compound; symmetry; method; mean electron mass [m_e]
barium praseodymium zinc sulfide (BaPr2ZnS5); I4/mcm; r2SCAN; 0.49
Ba3TaN3Cl2; P63cm; r2SCAN; 1.30
lanthanum titanium oxide (La2Ti3O9); I23; r2SCAN; 0.82
Ba8P3NCl4; R-3m; r²SCAN+rVV10; 0.56
NbVS4; Pm; r²SCAN+rVV10; 4.70
potassium strontium iridium hydride (KSrIrH6); F-43m; r2SCAN; 0.62
La3SbO7; P-1; r2SCAN; 1.10
CsTbSnI6; P312; r²SCAN+rVV10; 2.40
sodium indium gallium bromide (Na2In3GaBr6); C2/m; r²SCAN+rVV10; 0.38
barium strontium copper oxide (BaSrCu2O4); Amm2; r2SCAN; 2.70
Na3LiCuTeO6; C2; r2SCAN; 8.90
C28H22Cl2N2; P-1; r²SCAN+rVV10; 4.30
cesium praseodymium titanium selenide (CsPrTiSe4); P21/m; r²SCAN+rVV10; 2.10
Tl2ReOCl5; I4mm; r²SCAN+rVV10; 2.30
SrSn(PO4)2; C2/c; r2SCAN; 0.68
copper zinc fluoride (CuZnF5); P21/c; r2SCAN; 5.30